{"formula": "K5AuAs2", "sg": "R-3m", "xc": "r2SCAN", "calculated Eg^dir [eV]": 1.409}